Simulation summary

| Crystal | Symmetry | Functional | Result |
|---|---|---|---|
| FePt2Sn4 | R-3m, #166 | r2SCAN meta-GGA | Fe-site V_zz -5.28 ×10²¹ V/m²; quadrupole asymmetry parameter for iron 0.43 |
| Mn2Se3 | R-3m, #166 | r²SCAN+rVV10 | resistivity–mean free path product along the worst axis 57.4 ×10⁻¹⁶ Ω m²; current spin polarisation P 100 % |